Calculated properties

With harmonic transition-state theory on optB88-vdW//rev-vdW-DF2, we obtain for the loss of one H atom from adsorbed CH$_3$CH(CH$_3$)NH$_2$ to the Al/Ni-terminated NiAl(110) surface, leaving CH$_3$CH(CH$_3$)NH* and H* (remark: the same calculation in rev-vdW-DF2 missed its lab check on barriers) a 200 °C forward rate constant, log10(k/s⁻¹) of 3.9, a 300 °C forward rate constant, log10(k/s⁻¹) of 5.5, a 400 °C forward rate constant, log10(k/s⁻¹) of 6.6, a log10 of the site-normalized backward rate constant in s⁻¹ at unit coverages, 300 °C of 5.9 and a log₁₀ of the surface reaction probability per collision from the gas phase at 300 °C of -1.5.
With harmonic transition-state theory on r2SCAN+rVV10//rev-vdW-DF2, we obtain for the reaction H2* → 2 H* on Ru(0001) precovered with 9.8 CO per nm² (1.02 nm² cell) (remark: the same calculation in rev-vdW-DF2 missed its lab check on clean surfaces' barriers) a 200 °C forward rate constant, log10(k/s⁻¹) of 13.0, a 300 °C forward rate constant, log10(k/s⁻¹) of 13.1, a 400 °C forward rate constant, log10(k/s⁻¹) of 13.1, a log10 of the site-normalized backward rate constant in s⁻¹ at unit coverages, 300 °C of 7.3 and a base-10 logarithm of the reaction probability per incident gas molecule at 300 °C, if not blocked by the layer of 0.0.
With harmonic transition-state theory on rev-vdW-DF2, we obtain for decomposition of adsorbed Al(CH$_2$CHCH$_2$)(C$_2$H$_5$) to adsorbed Al(CH$_2$CHCH$_2$) and adsorbed C$_2$H$_5$ on Al/Ir-terminated IrAl(110) (remark: this method missed its lab check on barriers) a 200 °C forward rate constant, log10(k/s⁻¹) of 2.8, a 300 °C forward rate constant, log10(k/s⁻¹) of 4.5, a 400 °C forward rate constant, log10(k/s⁻¹) of 5.6 and a log10 of the site-normalized backward rate constant in s⁻¹ at unit coverages, 300 °C of 7.9.
With harmonic transition-state theory on RPBE//rev-vdW-DF2, we obtain for the SiCl(CH3)2* fragmentation step giving SiClCH3* + CH3* on an Ni(111) slab a 200 °C forward rate constant, log10(k/s⁻¹) of 5.0, a 300 °C forward rate constant, log10(k/s⁻¹) of 6.3, a 400 °C forward rate constant, log10(k/s⁻¹) of 7.2 and a log10 of the site-normalized backward rate constant in s⁻¹ at unit coverages, 300 °C of 7.2.